Task: estimate the HSE06 hybrid DFT result for trigonal Ta3NbTi2C6 (space group P3m1).
Answer: volume 11 Å^3/atom

Q: What does rVV10 give for SeO2 (space group Aea2)?
A: The min. optical phonon freq. at Γ (imag. as negative) is -28.55 1/cm.